PBE+D3(BJ) run on W3MoS8 in P-6m2, +1.2% biaxial strain in the (0001) plane finished: lattice constant a = 3.190 Å, lattice constant c = 24.13 Å, density = 7.057 g/cm³, mean distance to the nearest neighbour = 2.413 Å, shortest distance from Mo to its first shell of neighbours = 2.408 Å, longest distance from Mo to its first shell of neighbours = 2.408 Å
PBEsol run on ordered CuGa₁.₅Al₁.₅ in P-4m2, at 20 gigapascals finished: lattice constant a = 3.714 Å, lattice constant c = 7.515 Å, density = 6.683 g/cm³, mean distance to the nearest neighbour = 2.626 Å, shortest distance from Al to its first shell of neighbours = 2.626 Å, longest distance from Al to its first shell of neighbours = 2.644 Å
r2SCAN run on Ta4WTi2C7 in Cm, -2.4% biaxial strain in the (001) plane finished: lattice constant a = 13.31 Å, lattice constant b = 3.047 Å, lattice constant c = 7.728 Å, density = 12.37 g/cm³, mean distance to the nearest neighbour = 2.140 Å, shortest distance from Ta to its first shell of neighbours = 2.137 Å
PBE run on Ti₃Mn₃Si₈ in Pmm2 finished: lattice constant a = 3.308 Å, lattice constant b = 3.673 Å, lattice constant c = 15.77 Å
PBEsol run on BiRuO₃ in R3c, -1.5% strain applied along the [0001] axis finished: lattice constant a = 5.756 Å, lattice constant c = 12.23 Å, density = 10.17 g/cm³, mean distance to the nearest neighbour = 2.097 Å, shortest distance from O to its first shell of neighbours = 2.032 Å, longest distance from O to its first shell of neighbours = 2.053 Å
r2SCAN+D3(BJ) run on In₂Ga₂N₃As in P3m1, at 4 gigapascals finished: lattice constant a = 3.185 Å, lattice constant c = 13.94 Å, density = 6.593 g/cm³, mean distance to the nearest neighbour = 2.060 Å, shortest distance from N to its first shell of neighbours = 1.930 Å, longest distance from N to its first shell of neighbours = 2.153 Å
PBEsol run on Mo in Im-3m, at 6 gigapascals finished: lattice constant a = 3.109 Å, density = 10.60 g/cm³, mean distance to the nearest neighbour = 2.693 Å, shortest distance from Mo to its first shell of neighbours = 2.693 Å, longest distance from Mo to its first shell of neighbours = 2.693 Å, change in volume = -2.030 % [expt.: Mo (Im-3m) at ambient pressure: a = 3.15 Å; Mo (bcc, Im-3m) at ambient pressure: density = 10300 kg/m³]
PBE run on PtNi₃GeSi₃ in Pm, (001) biaxial strain, ε = +1.2% finished: lattice constant a = 5.413 Å, lattice constant b = 3.494 Å, lattice constant c = 5.735 Å, density = 8.084 g/cm³, mean distance to the nearest neighbour = 2.347 Å, shortest distance from Si to its first shell of neighbours = 2.283 Å
PBEsol run on Sr₂ZrSnO₆ in P4/mmm finished: lattice constant a = 4.111 Å, lattice constant c = 8.154 Å, density = 5.798 g/cm³, mean distance to the nearest neighbour = 2.207 Å
rev-vdW-DF2 run on ordered Sn₀.₆₂₅Ge₀.₃₇₅O in Cm, at 0.5 gigapascals finished: lattice constant a = 4.939 Å, lattice constant b = 4.607 Å, lattice constant c = 23.25 Å, density = 5.898 g/cm³, mean distance to the nearest neighbour = 2.068 Å, shortest distance from O to its first shell of neighbours = 1.935 Å
PBEsol run on Ga₂AlBi₃ in I-4m2 finished: lattice constant a = 4.485 Å, lattice constant c = 18.99 Å, density = 6.898 g/cm³, mean distance to the nearest neighbour = 2.743 Å
PBEsol run on LiCrS₂ in C2/m finished: lattice constant a = 5.819 Å, lattice constant b = 3.440 Å, lattice constant c = 5.958 Å, density = 3.426 g/cm³, mean distance to the nearest neighbour = 2.418 Å, β of the conventional cell = 90.45 ° [expt.: LiCrS2 (ordered NiAs type, P-3m1): density = 3.26 g/cm³ (X-ray density, X-ray diffraction)]
PBEsol run on SnMgGe₂N₄ in Cm, (001) biaxial strain, ε = +2.4% finished: lattice constant a = 9.144 Å, lattice constant b = 5.709 Å, lattice constant c = 5.111 Å, density = 5.185 g/cm³, mean distance to the nearest neighbour = 1.917 Å, shortest distance from N to its first shell of neighbours = 1.818 Å
PBE run on TaRuS₄ in P2₁/c, at 5 gigapascals finished: lattice constant a = 5.904 Å, lattice constant b = 5.746 Å, lattice constant c = 5.800 Å, density = 6.925 g/cm³, mean distance to the nearest neighbour = 2.360 Å
PBE run on Mg2Cd4ZnHgTe8 in Imm2, +1% biaxial strain in the (001) plane finished: lattice constant a = 9.342 Å, lattice constant b = 9.348 Å, lattice constant c = 12.90 Å, density = 5.263 g/cm³, mean distance to the nearest neighbour = 2.799 Å, shortest distance from Te to its first shell of neighbours = 2.725 Å
PBE run on InGa₃AlSb₅ in R3m, (0001) biaxial strain, ε = -1% finished: lattice constant a = 4.415 Å, lattice constant c = 54.87 Å, density = 5.162 g/cm³, mean distance to the nearest neighbour = 2.702 Å, shortest distance from Ga to its first shell of neighbours = 2.683 Å, longest distance from Ga to its first shell of neighbours = 2.700 Å
PBEsol run on MgNiH₂ in P4/mmm, (001) biaxial strain, ε = +3% finished: lattice constant a = 3.350 Å, lattice constant c = 3.075 Å, density = 4.091 g/cm³, mean distance to the nearest neighbour = 1.825 Å, shortest distance from Ni to its first shell of neighbours = 1.675 Å, longest distance from Ni to its first shell of neighbours = 1.675 Å
PBE run on Ca4SbNbS8 in C2/m finished: lattice constant a = 15.24 Å, lattice constant b = 5.012 Å, lattice constant c = 9.728 Å, density = 3.010 g/cm³, mean distance to the nearest neighbour = 2.570 Å, β of the conventional cell = 110.3 °
PBEsol run on InGa2As3 in I-4m2 finished: lattice constant a = 4.098 Å, lattice constant c = 17.48 Å, density = 5.418 g/cm³, mean distance to the nearest neighbour = 2.491 Å, shortest distance from Ga to its first shell of neighbours = 2.467 Å, longest distance from Ga to its first shell of neighbours = 2.474 Å
rVV10 run on hexagonal graphite (C), (0001) biaxial strain, ε = +2% finished: lattice constant a = 2.520 Å, density = 2.146 g/cm³, mean distance to the nearest neighbour = 1.455 Å, shortest distance from C to its first shell of neighbours = 1.455 Å, longest distance from C to its first shell of neighbours = 1.455 Å, strain normal to the (0001) plane = 0.440 % [expt.: unstrained C (graphite, P63/mmc): a = 2.46, c = 6.74 Å; unstrained C (hexagonal diamond (lonsdaleite, 2H), P63/mmc): density = 3.52 g/cm³ (theoretical density from lattice constants)]
PBEsol run on TaMoCo6 in P-6m2, -2.25% biaxial strain in the (0001) plane finished: lattice constant a = 4.955 Å, lattice constant c = 4.119 Å, density = 11.96 g/cm³, mean distance to the nearest neighbour = 2.407 Å, shortest distance from Ta to its first shell of neighbours = 2.478 Å, longest distance from Ta to its first shell of neighbours = 2.547 Å
PBE+U run on Co2Mn5VO12 in C2/m finished: lattice constant a = 10.45 Å, lattice constant b = 7.292 Å, lattice constant c = 7.417 Å, β of the conventional cell = 133.9 °
PBE+U run on CaCrB₃O₇ in Cmme finished: lattice constant a = 7.999 Å, lattice constant b = 11.95 Å, lattice constant c = 4.546 Å
PBE run on Hf₃Ta₂NbC₆ in C2/m, (001) biaxial strain, ε = +2% finished: lattice constant a = 17.06 Å, lattice constant b = 3.280 Å, lattice constant c = 5.546 Å, density = 12.10 g/cm³, mean distance to the nearest neighbour = 2.279 Å, shortest distance from Hf to its first shell of neighbours = 2.316 Å